Calculated properties

compound & symmetry & method & remark & result \\
\hline
LaCsCl$_4$ & R$\bar{3}$m & PBEsol & - & mean atomic volume 32.5 A^3/atom \\
WSnO$_5$ & Amm2 & LDA & doubtful: it includes the strain energy of another functional's geometry & E$_{form}$ -2.12 eV/atom \\